Computed values

- Sb4S2Se3Te (Pm): Hartree-Fock (remark: doubtful) RI at 193 nm 5.671
- monoclinic SbInO₃ (Cm): PBEsol (remark: doubtful: it relaxed to a cell whose proportions differ from the given one's by over 8%) RI at 193 nm 1.739, optical extinction coefficient at a wavelength of 193 nm 1.347, mean long-wavelength refractive index 2.119
- rhombohedral Mn₃MoO₆ (R-3): PBEsol RI at 193 nm 1.789
- hexagonal BaCdNH (P6₃mc): PBEsol (remark: doubtful: two programs disagree under PBEsol) RI at 193 nm 1.766
- CdO (R3m): HSE06 RI at 193 nm 1.830, optical extinction coefficient at a wavelength of 193 nm 0.611; vs expt.: CdO (Fm-3m): refractive index 2.49 (at 670.8 nm, 298 K)
- MgZnSnO4 (Cm): r2SCAN (remark: doubtful: two programs disagree under PBEsol) RI at 193 nm 2.004
- Pt4Ag3Sn (I4/mmm): PBEsol (remark: doubtful: two programs disagree under PBEsol) RI at 193 nm 1.582
- triclinic Nb₂AgO₆ (P-1): PBEsol RI at 193 nm 1.873, optical extinction coefficient at a wavelength of 193 nm 1.219
- tetragonal Mg₂Y₃ (P4/mmm): revTPSS (remark: doubtful) RI at 193 nm 0.712
- tetragonal GeHfO₃ (P4mm): HSE06 (remark: doubtful: two programs disagree under PBEsol) RI at 193 nm 2.853
- cubic Sr₂HgGe (Pm-3m): r2SCAN (remark: doubtful: two programs disagree under PBEsol) RI at 193 nm 1.060
- Pt2Cu3Au3 (P2/m), P2/m order with 53% unlike pairs: r2SCAN (remark: doubtful: two programs disagree under PBEsol) RI at 193 nm 1.506